Simulation summary

KNaLiVS4 (I-4) by SevenNet-l3i5 (machine-learned potential) → elastic constant C44 9.50 GPa, polycrystalline Poisson's ratio ν (Hill average) 0.322, longitudinal wave velocity of the polycrystalline aggregate 3.940 km s⁻¹, transverse acoustic velocity vT in polycrystalline form 2.020 km s⁻¹, θD from the mean sound velocity 230.5 K
Ta3Ru2In3 (#189) by PET-MAD-S 1.6 (machine-learned potential) → elastic constant C44 59.34 GPa, polycrystalline Poisson's ratio ν (Hill average) 0.328, longitudinal wave velocity of the polycrystalline aggregate 4.357 km s⁻¹, transverse acoustic velocity vT in polycrystalline form 2.206 km s⁻¹, θD from the mean sound velocity 280.6 K
Na3TiF7 (#160) by PET-MAD-S 1.6+D3(BJ) (machine-learned potential) → elastic constant C44 32.91 GPa, largest normal-mode wavenumber at the simulation cell's Brillouin-zone center 562.4 cm-1, polycrystalline Poisson's ratio ν (Hill average) 0.362, longitudinal wave velocity of the polycrystalline aggregate 4.730 km s⁻¹, transverse acoustic velocity vT in polycrystalline form 2.202 km s⁻¹, θD from the mean sound velocity 319.1 K
Ba2MnZn2Sb2O2 (#139) by PET-OMat-S (machine-learned potential) → elastic constant C44 25.39 GPa, polycrystalline Poisson's ratio ν (Hill average) 0.273, longitudinal wave velocity of the polycrystalline aggregate 3.780 km s⁻¹, transverse acoustic velocity vT in polycrystalline form 2.113 km s⁻¹, θD from the mean sound velocity 248.8 K
Ta3NbW2C3 (#156) by PET-OMat-S (machine-learned potential) → elastic constant C44 103.9 GPa, polycrystalline Poisson's ratio ν (Hill average) 0.287, longitudinal wave velocity of the polycrystalline aggregate 5.463 km s⁻¹, transverse acoustic velocity vT in polycrystalline form 2.986 km s⁻¹, θD from the mean sound velocity 415.8 K
LiCd2AlSe4 (#121) by PET-MAD-S 1.6 (machine-learned potential) → elastic constant C44 27.19 GPa, polycrystalline Poisson's ratio ν (Hill average) 0.314, longitudinal wave velocity of the polycrystalline aggregate 3.817 km s⁻¹, transverse acoustic velocity vT in polycrystalline form 1.988 km s⁻¹, θD from the mean sound velocity 223.8 K
Ga3In2S2 (R-3m) by PET-OMAD-S (machine-learned potential) → elastic constant C44 18.22 GPa, polycrystalline Poisson's ratio ν (Hill average) 0.416
Al2CO (#115) by MACE-MPA-0 (machine-learned potential) → elastic constant C44 113.8 GPa, polycrystalline Poisson's ratio ν (Hill average) 0.273, longitudinal wave velocity of the polycrystalline aggregate 9.928 km s⁻¹, transverse acoustic velocity vT in polycrystalline form 5.545 km s⁻¹, θD from the mean sound velocity 819.5 K
Nb4B2SnAs (P-6m2) by SevenNet-l3i5 (machine-learned potential) → elastic constant C44 71.33 GPa, polycrystalline Poisson's ratio ν (Hill average) 0.326, longitudinal wave velocity of the polycrystalline aggregate 5.276 km s⁻¹, transverse acoustic velocity vT in polycrystalline form 2.679 km s⁻¹, θD from the mean sound velocity 356.2 K
SrMgPdSi2 (I-4m2) by PET-OMat-S (machine-learned potential) → elastic constant C44 56.83 GPa, polycrystalline Poisson's ratio ν (Hill average) 0.237, longitudinal wave velocity of the polycrystalline aggregate 5.377 km s⁻¹, transverse acoustic velocity vT in polycrystalline form 3.157 km s⁻¹, θD from the mean sound velocity 383.6 K
TiAg2In (#99) by PET-OMAD-S (machine-learned potential) → elastic constant C44 54.33 GPa, polycrystalline Poisson's ratio ν (Hill average) 0.339, longitudinal wave velocity of the polycrystalline aggregate 4.160 km s⁻¹, transverse acoustic velocity vT in polycrystalline form 2.055 km s⁻¹, θD from the mean sound velocity 263.9 K
Ba3FeNb2O9 (#164) by r²SCAN → elastic constant C44 -186.8 GPa, largest on-site spin moment 3.706 Bohr magnetons